DFT results

## gaseous Au(OH), name: hydroxogold
ωB97M-V//ωB97X-D3(BJ) results
ground-state spin multiplicity: 1